First-principles data

CaB2S4 (Cc) by N12 -> theoretical widest band gap in the vicinity of the Fermi level 2.681 eV, theoretical occupied-unoccupied gap 2.681 eV
SbScSe<sub>2</sub>Te, neutral Te vacancy (VTe) (next to 3 Sb) in a sheet, 30-atom cell by HSE (remark: doubtful) -> ionisation energy 5.1 eV
V<sub>6</sub>Cr<sub>2</sub>Mo<sub>3</sub>In intermetallic (Immm) by r2SCAN+rVV10 -> theoretical band-gap energy 0.0 eV
Ti<sub>2</sub>Co<sub>3</sub>Al<sub>2</sub> intermetallic (R3m), (11-20)-oriented surface, 6.9 Å film by PET-OMat-S (machine-learned potential) (remark: doubtful: the cells may differ in a second way, such as a distortion that only some of them made, so their differences needn't come from the stated change) -> γ<sub>surf</sub> 1.4 J/m²
LaPtGe<sub>2</sub> (lanthanum platinum germanide) (Cmcm), (001)-oriented surface, 6.6 Å film by r2SCAN+SOC (remark: doubtful: it includes the strain energy of another functional's geometry) -> γ<sub>surf</sub> 1.1 J/m²
Ga<sub>2</sub>V<sub>2</sub>O<sub>7</sub> (gallium vanadium oxide) (C2/m), (010)-oriented surface, 8.5 Å film by r²SCAN -> average distance from each atom to its closest neighbor 1.814 Å, vertical distance between the film's topmost and bottommost nuclei 7.502 Å, shortest nearest-neighbor distance 1.748 Å
AsK<sub>2</sub>Li<sub>4</sub>Sb (Pmm2), Sr replacing K (SrK) (site 2 of 2), 1 in 8 by r²SCAN -> net spin magnetisation per cell 0.926 Bohr magnetons, largest atomic spin magnetic moment 0.144 Bohr magnetons
Ba<sub>2</sub>ZnIn intermetallic (Fm-3m), (110)-oriented surface, 8.7 Å film by GGA-PBEsol -> average DOS within approximately ±0.2 eV of the Fermi level 0.916 states/eV per atom